Calculated properties

A (010)-oriented surface of Cu<sub>2</sub>FrRbTe<sub>2</sub> (Cm) (6.5 Å thick film) was studied in r2SCAN+rVV10, where its calculated E<sub>gap</sub> equals 1.71 eV. Within TM, a (010)-oriented surface of BBr<sub>3</sub>Cl<sub>2</sub>Sc<sub>4</sub> (C2/m) (7.2 Å thick film) is found to have a calculated E<sub>gap</sub> of 0.00 eV. Within DFT-HSE06, a (110)-oriented surface of GaLa<sub>3</sub>O (P4/mmm) (10.7 Å thick film) is found to have a calculated E<sub>gap</sub> of 0.00 eV. The (001) surface of MgZnSi2O6 (C2/c) (9.9 Å film) was studied in DFT-HSE06, where its calculated E<sub>gap</sub> equals 4.24 eV. ordered Rb<sub>2</sub>Al<sub>1.5</sub>In<sub>1.5</sub> (Imm2) was studied in DFT-HSE06, where its calculated E<sub>gap</sub> equals 0.34 eV. Within WC, ordered Hf<sub>0.5</sub>Ti<sub>0.5</sub>V<sub>5</sub> (C2/m) is found to have a calculated E<sub>gap</sub> of 0.00 eV. As measured, bulk In2O3 (corundum (α), R-3c) has an optical gap of 3.7 eV. A (0001)-oriented surface of corundum-type indium oxide (R-3c) (9.7 Å thick film) was studied in HLE17, where its calculated E<sub>gap</sub> equals 2.22 eV. Within DFT-HSE06, a 2D sheet of InScTe<sub>3</sub> (Cmc2<sub>1</sub>) (number of layers: 2) is found to have a calculated E<sub>gap</sub> of 1.24 eV. Within DFT-HSE06, a (110)-oriented surface of FeMn<sub>2</sub>Ni<sub>2</sub>Pd (P4mm) (7.7 Å thick film) is found to have a calculated E<sub>gap</sub> of 0.00 eV. A (11-20)-oriented surface of Co<sub>2</sub>Ni<sub>5</sub>Pd (R3m) (3.8 Å thick film) was studied in DFT-r2SCAN, where its calculated E<sub>gap</sub> equals 0.00 eV. In2Sb2Se3Te3 (C2/m) was studied in r2SCAN+D4+SOC, where its calculated E<sub>gap</sub> equals 0.00 eV. Within DFT-HSE06, the (11-20) surface of Cd2Zn2Se3Te (R3m) (6.3 Å film) is found to have a calculated E<sub>gap</sub> of 2.38 eV.